Computed values

Within r2SCAN, tetragonal Co2RuGa3 [P4/mmm, #123] is found to have a mean Bader charge (Co) of -0.29 e, a mean Bader charge (Ru) of -0.63 e and a mean Bader charge (Ga) of 0.40 e.